Sc3GaO6 (space group R-3), nonmagnetic calculation | r2SCAN | density 4.39 g/cc | cohesive energy 6.60 eV/atom
TaAu3 (space group P4/mmm) | r2SCAN | density 18.37 g/cc | signed distance to the hull of all other phases (positive above) 2 meV atom⁻¹ | cohesive energy 4.63 eV/atom | density of states at the Fermi energy 0.52 per eV per atom
CdV2O6 (space group Pbcn) | r2SCAN | density 5.17 g/cc | signed distance to the hull of all other phases (positive above) 22 meV atom⁻¹ | cohesive energy 5.33 eV/atom [experiment: CdV2O6 (C2/m): density 4280 kg/m³]
Co5Al4Ge (space group P4/mmm) | PBEsol | density 6.95 g/cc | signed distance to the hull of all other phases (positive above) 34 meV atom⁻¹ | density of states at the Fermi energy 0.47 per eV per atom
ordered Mg0.25Zn0.75S (space group P-43m) | r2SCAN+rVV10 | density 3.60 g/cc | signed distance to the hull of all other phases (positive above) 26 meV atom⁻¹ | cohesive energy 3.51 eV/atom
RbBiS2 (space group R-3m) | r2SCAN+rVV10 | density 5.25 g/cc | signed distance to the hull of all other phases (positive above) -54 meV atom⁻¹ | cohesive energy 3.32 eV/atom
MgHfB4 (space group P6/mmm) | PBEsol | density 7.01 g/cc | signed distance to the hull of all other phases (positive above) 33 meV atom⁻¹ | density of states at the Fermi energy 0.12 per eV per atom
Ca2AgO3 (space group C2/m) | r2SCAN | density 4.85 g/cc | signed distance to the hull of all other phases (positive above) 39 meV atom⁻¹ | cohesive energy 4.78 eV/atom
PbTiO4 (space group I4_1md) | r2SCAN | density 7.27 g/cc | signed distance to the hull of all other phases (positive above) 75 meV atom⁻¹ | cohesive energy 5.21 eV/atom
Bi2MgSnO6 (space group P2_1/c) | r2SCAN | density 8.55 g/cc | signed distance to the hull of all other phases (positive above) 41 meV atom⁻¹ | cohesive energy 4.43 eV/atom
Cd(SH)Br (space group P6_3mc) | r2SCAN+rVV10 | density 4.34 g/cc | signed distance to the hull of all other phases (positive above) 13 meV atom⁻¹ | cohesive energy 2.70 eV/atom
RuSi4P4 (space group P1) | r2SCAN | density 3.70 g/cc | signed distance to the hull of all other phases (positive above) -75 meV atom⁻¹ | cohesive energy 4.69 eV/atom